Simulation summary

DFT (PBEsol) predicts that the band of the Si-O stretch of O bonded to Hf and Si (mixed with the Hf-O stretch of O bonded to Hf and Si; one mode per cell) at the reacting site before the step O-HfI3* + H → O-HfI2* + HI (earlier: HfI4 binds at O-H and loses I as HI) on hydroxylated (101) face of α-cristobalite SiO₂ with 4.9 OH nm⁻² present as single silanols (1.6 nm² surface cell) (remark: not checked against measurements; rough, from few k-points) has an infrared intensity per cell, sum of the two in-plane polarizations of 300 km/mol.

PBEsol ΔSCF on r2SCAN+rVV10 geometries gives a Cl atom (in Cl3Ge; bonded to Ge; one of 3 alike) of reacted GeCl4 (split into Cl3Ge (on O) and Cl (on Hf)) on amorphous HfO₂ bearing 6.7 OH groups per square nanometer (adsorbed at an areal density of 0.84/nm²) (remark: not checked against measurements; one small patch, and a learned potential made the glass; other products may be lower) a Cl 2p3/2 XPS chemical shift referenced to the Cl atom bonded to Ge in the free GeCl₄ molecule of -1.88 eV.